monoclinic hafnium oxide, Al_Hf-H_i, charge -2, C1 symmetry, atom: the defect's Al, with 6 O as neighbours
functional: r2SCAN meta-GGA
single-atom (Einstein) wavenumber (stiffest axis, with all other atoms held): 455 cm-1
single-atom (Einstein) wavenumber (middle axis, with all other atoms held): 334 cm-1
single-atom (Einstein) wavenumber (softest axis, with all other atoms held): 303 cm-1

alpha-quartz SiO2 (P3221), interstitial O, charge -1, C1 symmetry, atom: the defect's O, with 2 Si and 1 O as neighbours
functional: HSE06 at r2SCAN's lattice
single-atom (Einstein) wavenumber (stiffest axis, with all other atoms held): 658 cm-1

4H-silicon carbide, C_Si-S_C, 4H polytype, charge 0, Cs symmetry, atom: the defect's C, with 3 C as neighbours
functional: PBEsol at r2SCAN's lattice
single-atom (Einstein) wavenumber (stiffest axis, with all other atoms held): 777 cm-1

silicon, C_i-F_i, charge 0, Cs symmetry, atom: the defect's C, with 3 Si as neighbours
functional: r2SCAN meta-GGA
single-atom (Einstein) wavenumber (stiffest axis, with all other atoms held): 809 cm-1
single-atom (Einstein) wavenumber (middle axis, with all other atoms held): 753 cm-1
single-atom (Einstein) wavenumber (softest axis, with all other atoms held): 324 cm-1

beta-silicon nitride (P6_3/m), C_Si-Vac_N, charge 0, Cs symmetry, atom: the defect's C, with 3 N as neighbours
functional: RPBE at r2SCAN's lattice
single-atom (Einstein) wavenumber (stiffest axis, with all other atoms held): 918 cm-1

theta-alumina (C2/m), Hf_Al-Si_Al, charge 0, Cs symmetry, atom: the defect's Si, with 4 O as neighbours
functional: r2SCAN meta-GGA
single-atom (Einstein) wavenumber (stiffest axis, with all other atoms held): 526 cm-1
single-atom (Einstein) wavenumber (middle axis, with all other atoms held): 498 cm-1
single-atom (Einstein) wavenumber (softest axis, with all other atoms held): 493 cm-1